Simulation summary

- hexagonal BN, vacancy on the nitrogen sublattice complexed with a magnesium-on-boron substitution, at the measured lattice, charge +1, spin 1/2, about Cs symmetry, nucleus: B with 3 N at 1.42 to 1.44 Å, 1.42 Å from the atom with the most spin, mean of 2 alike: r2SCAN on HSE06 geometries (remark: in a test radical the isotropic part was over 25% off the all-electron value) isotropic ¹¹B hyperfine coupling constant -13.8 MHz, axial part b of the boron-11 hyperfine tensor (where A∥ = a + 2b) 2.39 MHz